DFT results

Task: estimate the DFT-r2SCAN result for MgMoRh2 (P4/mmm, No. 123).
Answer: resistivity–mean free path product along the worst axis 7.86 ×10⁻¹⁶ Ω m²

Q: What does r²SCAN+U give for Li2SrNpBr8 (P-1, No. 2)?
A: The calculated lowest direct bandgap is 1.99 eV and the calculated band gap including spin-orbit coupling is 1.90 eV.

Task: estimate the r²SCAN+rVV10 shifted to the HSE06 gap result for AgGa2AsSe2 (I-4m2, No. 119).
Answer: calculated absorption onset energy minus bandgap 0.03 eV, energy at which direct absorption first reaches 10 per micrometre 2.19 eV, absorption coefficient at 589 nm from direct transitions 7.4 per μm and η_max of an ideal 0.5 μm thick solar cell (direct transitions only) 28.4 %

Q: What does DFT-r2SCAN give for Mg2Ni5Si4 (Fmmm, No. 69)?
A: The Ni–Si nearest-neighbor distance is 2.25 Å and the Mg–Si nearest-neighbor distance is 2.85 Å.